First-principles data

Formula  Symmetry  Method  Remark  Result
BaYSi₄N₇  P6₃mc, #186  r²SCAN  signs depend on the cell's orientation  piezoelectric charge coefficient d15 -1.3 pC/N; piezoelectric charge coefficient d31 -0.7 pC/N; piezoelectric charge coefficient d33 0.8 pC/N
ZrSnTe₄  Cmc2₁, #36  r2SCAN+rVV10 and r2SCAN  signs depend on the cell's orientation  piezoelectric charge coefficient d15 0.8 pC/N; piezoelectric charge coefficient d24 16.1 pC/N; piezoelectric charge coefficient d31 -0.6 pC/N; piezoelectric charge coefficient d32 3.1 pC/N; piezoelectric charge coefficient d33 2.3 pC/N
CaB₅O₇F₃  Cmc2₁, #36  r²SCAN  signs depend on the cell's orientation  piezoelectric charge coefficient d15 1.1 pC/N; piezoelectric charge coefficient d24 -0.8 pC/N; piezoelectric charge coefficient d31 -0.8 pC/N; piezoelectric charge coefficient d32 1.1 pC/N; piezoelectric charge coefficient d33 5.1 pC/N
Ag₃InF₈  P1, #1  PBEsol+U  signs depend on the cell's orientation  piezoelectric charge coefficient d31 0.8 pC/N; piezoelectric charge coefficient d32 -0.9 pC/N; piezoelectric charge coefficient d33 1.6 pC/N; piezoelectric charge coefficient d34 1.3 pC/N; piezoelectric charge coefficient d35 0.1 pC/N; piezoelectric charge coefficient d36 -2.7 pC/N
thallous iodate (TlIO₃)  R3m, #160  r²SCAN  signs depend on the cell's orientation  piezoelectric charge coefficient d15 77.7 pC/N; piezoelectric charge coefficient d22 18.4 pC/N; piezoelectric charge coefficient d31 -5.8 pC/N; piezoelectric charge coefficient d33 58.3 pC/N
Ga3AlN4  Pm  r²SCAN  signs depend on the cell's orientation  piezoelectric charge coefficient d31 0.0 pC/N; piezoelectric charge coefficient d32 0.1 pC/N; piezoelectric charge coefficient d33 -0.1 pC/N; piezoelectric charge coefficient d35 -3.0 pC/N
ZnIn2SeS3  P1  r2SCAN+rVV10 and r2SCAN  signs depend on the cell's orientation  piezoelectric charge coefficient d11 -1.1 pC/N; piezoelectric charge coefficient d12 0.7 pC/N; piezoelectric charge coefficient d13 0.2 pC/N; piezoelectric charge coefficient d14 7.5 pC/N; piezoelectric charge coefficient d15 -1.8 pC/N; piezoelectric charge coefficient d16 0.0 pC/N
ZnGaAlTe₂Se₂  P1, #1  r2SCAN+rVV10 and r2SCAN  signs depend on the cell's orientation  piezoelectric charge coefficient d21 -0.1 pC/N; piezoelectric charge coefficient d22 0.2 pC/N; piezoelectric charge coefficient d23 0.2 pC/N; piezoelectric charge coefficient d24 -0.6 pC/N; piezoelectric charge coefficient d25 -1.7 pC/N; piezoelectric charge coefficient d26 0.6 pC/N
TeSe₅  C2, #5  r2SCAN+rVV10 and r2SCAN  signs depend on the cell's orientation  piezoelectric charge coefficient d14 41.7 pC/N; piezoelectric charge coefficient d16 105 pC/N; piezoelectric charge coefficient d21 67.3 pC/N; piezoelectric charge coefficient d22 -80.1 pC/N; piezoelectric charge coefficient d23 0.7 pC/N; piezoelectric charge coefficient d25 -43.5 pC/N
InGeMoO6  P42nm  r2SCAN+U and HSE06  signs depend on the cell's orientation  piezoelectric charge coefficient d15 7.1 pC/N; piezoelectric charge coefficient d31 0.5 pC/N; piezoelectric charge coefficient d33 -1.6 pC/N
Ca₂MgBi₂  Cmc2₁, #36  r2SCAN+rVV10 and r2SCAN  signs depend on the cell's orientation  piezoelectric charge coefficient d15 -0.5 pC/N; piezoelectric charge coefficient d24 -8.6 pC/N; piezoelectric charge coefficient d31 -4.6 pC/N; piezoelectric charge coefficient d32 -23.8 pC/N; piezoelectric charge coefficient d33 52.3 pC/N
CaBr2·6H2O  P321  r2SCAN+rVV10 and r2SCAN  signs depend on the cell's orientation  piezoelectric charge coefficient d11 -0.5 pC/N; piezoelectric charge coefficient d14 3.0 pC/N
calcium tellurite (CaTeO₃)  P2₁, #4  r²SCAN  signs depend on the cell's orientation  piezoelectric charge coefficient d14 -0.8 pC/N; piezoelectric charge coefficient d16 -9.7 pC/N; piezoelectric charge coefficient d21 -3.5 pC/N; piezoelectric charge coefficient d22 1.7 pC/N; piezoelectric charge coefficient d23 1.6 pC/N; piezoelectric charge coefficient d25 2.1 pC/N
YCuZnP₂  P3m1, #156  r²SCAN  signs depend on the cell's orientation  piezoelectric charge coefficient d15 11.8 pC/N; piezoelectric charge coefficient d22 -0.4 pC/N; piezoelectric charge coefficient d31 0.1 pC/N; piezoelectric charge coefficient d33 -0.3 pC/N
orthorhombic magnesium silicon nitride  Pna2₁, #33  r²SCAN  signs depend on the cell's orientation  piezoelectric charge coefficient d15 -4.6 pC/N; piezoelectric charge coefficient d24 -2.3 pC/N; piezoelectric charge coefficient d31 -1.2 pC/N; piezoelectric charge coefficient d32 -4.0 pC/N; piezoelectric charge coefficient d33 5.9 pC/N
AuGeP  C2, #5  r²SCAN  signs depend on the cell's orientation  piezoelectric charge coefficient d34 1.4 pC/N; piezoelectric charge coefficient d36 -3.8 pC/N
BaLa₂Se₄  I-42d, #122  r2SCAN+rVV10 and r2SCAN  signs depend on the cell's orientation  piezoelectric charge coefficient d14 -11.2 pC/N; piezoelectric charge coefficient d36 -11.0 pC/N
Cu2FeSnS4  I-42m  r2SCAN and PBEsol+U  signs depend on the cell's orientation  piezoelectric charge coefficient d14 1.6 pC/N; piezoelectric charge coefficient d36 2.1 pC/N
SbP₅  Cm, #8  r2SCAN+rVV10 and r2SCAN  signs depend on the cell's orientation  piezoelectric charge coefficient d31 2.9 pC/N; piezoelectric charge coefficient d32 -0.1 pC/N; piezoelectric charge coefficient d33 -12.1 pC/N; piezoelectric charge coefficient d35 0.5 pC/N
Zn2VO3(PO4)  Cm  r²SCAN  signs depend on the cell's orientation  piezoelectric charge coefficient d11 39.9 pC/N; piezoelectric charge coefficient d12 -8.8 pC/N; piezoelectric charge coefficient d13 -12.6 pC/N; piezoelectric charge coefficient d15 -44.5 pC/N; piezoelectric charge coefficient d24 9.8 pC/N; piezoelectric charge coefficient d26 30.6 pC/N
Cu₃P₁₁  Cm, #8  r²SCAN  signs depend on the cell's orientation  piezoelectric charge coefficient d31 -1.3 pC/N; piezoelectric charge coefficient d32 0.1 pC/N; piezoelectric charge coefficient d33 2.2 pC/N; piezoelectric charge coefficient d35 -0.6 pC/N
Ag₂IF·H₂O  P2₁, #4  r2SCAN+rVV10 and r2SCAN  signs depend on the cell's orientation  piezoelectric charge coefficient d34 7.3 pC/N; piezoelectric charge coefficient d36 6.1 pC/N
Sr₅Ca₃Si₄  Pm, #6  r²SCAN  signs depend on the cell's orientation  piezoelectric charge coefficient d11 -2.0 pC/N; piezoelectric charge coefficient d12 1.4 pC/N; piezoelectric charge coefficient d13 1.9 pC/N; piezoelectric charge coefficient d15 1.2 pC/N; piezoelectric charge coefficient d24 -5.3 pC/N; piezoelectric charge coefficient d26 2.4 pC/N
CaLaFeSnO6  Pc  r2SCAN+U and HSE06  signs depend on the cell's orientation  piezoelectric charge coefficient d31 -0.3 pC/N; piezoelectric charge coefficient d32 0.2 pC/N; piezoelectric charge coefficient d33 0.2 pC/N; piezoelectric charge coefficient d35 1.9 pC/N